{"compound": "Hf4Zr3Ti", "space_group": "Pmn21", "system": "Nb substituting for Zr (site 1 of 2), 1 in 12", "method": "HSE", "density of states within about 0.4 eV of the Fermi level [states/eV per atom]": 0.690}
{"compound": "ramsdellite titanium dioxide", "space_group": "Pnma", "measured": "TiO2 (tetragonal): formation enthalpy = -945.4 kJ/mol, or -3.266 eV/atom (298 K)", "method": "r²SCAN", "formation energy [eV per atom]": -3.31}
{"compound": "(110) Ti4MnRh3 surface", "space_group": "P4/mmm", "system": "10.5 Å thick layer", "method": "HSE", "remark": "doubtful: it includes the strain energy of another functional's geometry", "surface energy [J/m²]": 2.23}
{"compound": "Al5As2Sb3", "space_group": "Cm", "system": "Se substituting for As (site 1 of 2), 1 in 6", "method": "mBJ", "computed widest gap near the Fermi level [eV]": 1.652, "computed gap between filled and empty levels [eV]": 0.000}
{"compound": "Hf12Al3Sn", "space_group": "P4/mmm", "system": "neutral tin-on-aluminum antisite (site 1 of 2), 32-atom cell, μi = μi(pure element)", "method": "r²SCAN-L", "remark": "doubtful: it includes the strain energy of another functional's geometry", "formation energy [eV]": 0.17}
{"compound": "Mg6LaCu2", "space_group": "P4/mmm", "system": "gold-for-magnesium substitution (site 2 of 3), substitution level 1/24", "method": "PET-OMat-S (machine-learned potential)", "substitution energy [eV]": -1.33}
{"compound": "(10-10) InAl2P2As surface", "space_group": "P6_3mc", "system": "3.5 Å thick layer", "method": "HISS", "ionization energy [eV]": 5.75}
{"compound": "Fe3Co8Ga5", "space_group": "R-3m", "system": "neutral gallium-on-iron antisite (site 1 of 2), 48 atoms/cell", "method": "GGA-PBEsol", "density of states within about 0.4 eV of the Fermi level [states/eV per atom]": 0.530, "spin polarisation near the Fermi level [%]": 2.59, "net spin moment of the cell [μB]": 40.8, "largest spin moment on one atom [μB]": 2.760}
{"compound": "Al6PAs3Sb2", "space_group": "P3m1", "system": "neutral aluminum vacancy defect (site 5 of 6), 48 atoms/cell", "method": "GGA-PBEsol", "remark": "doubtful", "computed widest gap near the Fermi level [eV]": 0.212}
{"compound": "(110) Mn2Ag2AsS6 surface", "space_group": "C2/m", "system": "15.2 Å thick layer", "method": "GGA-PBEsol", "remark": "not the ground state", "density of states within about 0.2 eV of the Fermi level [states/eV per atom]": 0.415, "spin polarisation near the Fermi level [%]": -10.45, "largest spin moment on one atom [μB]": 3.107}
{"compound": "Bi3SeS3", "space_group": "P2_1/m", "method": "HSE", "remark": "doubtful", "density of states within about 0.4 eV of the Fermi level [states/eV per atom]": 0.190}
{"compound": "Ba5AgZn4", "space_group": "P4/mmm", "system": "(110) surface, 5.7 Å film", "method": "HSE", "density of states within about 0.2 eV of the Fermi level [states/eV per atom]": 0.870}
{"compound": "La3CuO6", "space_group": "Cmc2_1", "system": "neutral lanthanum interstitial, 40-atom cell, μi = μi(pure element)", "method": "r²SCAN", "formation energy [eV]": -5.71}
{"compound": "Fr3Cu3Sb2", "space_group": "R-3m", "method": "PET-MAD-S 1.6 (machine-learned potential)", "volume [Å³ per atom]": 35.5}
{"compound": "Pd3Pt5Si2Ge6", "space_group": "Pm", "system": "neutral platinum vacancy defect (next to 4 Ge, 2 Pd, 2 Pt and 2 Si), 32 atoms/cell", "method": "HISS", "density of states within about 0.4 eV of the Fermi level [states/eV per atom]": 0.211}
{"compound": "(110) MnFe2PdNi2 surface", "space_group": "P4/mmm", "system": "3.7 Å thick layer", "method": "BEEF-vdW", "work function [eV]": 4.66}
{"compound": "(110) Y5ScCu4 surface", "space_group": "P4/mmm", "system": "4.8 Å thick layer", "method": "HISS", "work function [eV]": 3.00}
{"compound": "KH2CoPO5", "space_group": "Pmn2_1", "system": "arsenic-for-phosphorus substitution, substitution level 1/4", "method": "GGA-PBEsol", "net spin moment of the cell [μB]": 12, "largest spin moment on one atom [μB]": 2.540}
{"compound": "Cd3AsCl2Br", "space_group": "Pm", "system": "neutral chlorine vacancy defect (2-fold site), 28 atoms/cell", "method": "r²SCAN", "mean outward shift of the defect site's first shell of neighbours [Å]": -0.363, "largest shift of a host atom [Å]": 0.505}
{"compound": "PdPb2", "system": "(100) thin film, approximately 14 Å thick, with In on the outermost Pb sites", "method": "r²SCAN+SOC", "density of states within about 0.2 eV of the Fermi level [states/eV per atom]": 0.531}
{"compound": "KAg2", "space_group": "P63/mmc", "method": "HSE12", "density of states within about 0.4 eV of the Fermi level [states/eV per atom]": 0.263}
{"compound": "InGaAl2Sb4", "space_group": "P-42m", "system": "Sn substituting for In, 1 in 6", "method": "r²SCAN+SOC", "density of states within about 0.4 eV of the Fermi level [states/eV per atom]": 0.397}
{"compound": "ordered Hf0.5Ti0.5Au5Zn4", "space_group": "I4/mmm", "method": "MACE-MPA-0 (machine-learned potential)", "volume [Å³ per atom]": 16.6}
{"compound": "Pd9Au2Zn", "space_group": "P4/mmm", "system": "Ag substituting for Pd (site 2 of 4), 1 in 36", "method": "PET-MAD-S 1.6 (machine-learned potential)", "substitution energy [eV]": -0.14}